Task: estimate the r²SCAN result for the B_O defect in sinoite (disilicon dinitride oxide).
Answer: B–Si nearest-neighbour bond length for charge -3 1.83 angstrom and displacement of B from the lattice site in charge state -3 0.68 angstrom